B2 MnZn, (001)-plane biaxial strain: +1.6% by DFT-PBE → electronic density of states near the Fermi level (within about 0.4 eV) 0.609 states/eV per atom, ω$_{max}$(Γ) of the simulation cell 238.6 cm^-1, maximum atom-resolved spin moment 3.323 μ_B, energy relative to the unstrained structure 0.163 meV/atom, average in-plane normal stress (+ tensile, − compressive) 0.293 GPa [experiment: unstrained Mn0.50Zn0.50 (alloy, β1, CsCl type, Pm-3m): ordered moment 3.4 μB (for Mn, canted, total Mn moment, neutron diffraction)]
hexagonal ordered Ta$_{0.5}$Nb$_{0.5}$N (P-62m, no. 189) by DFT-PBE → electronic density of states near the Fermi level (within about 0.4 eV) 0.087 states/eV per atom
orthorhombic NbW$_{2}$MoSe$_{8}$ (Pmm2, no. 25), -3.6% [001] uniaxial strain by PBE+D3(BJ) → atomic volume 19.6 Å³ per atom
cubic RbCdF3 (Pm-3m), +2.25% shear strain between [001] and [110] by DFT-PBEsol → total (electronic + ionic) dielectric constant 17.9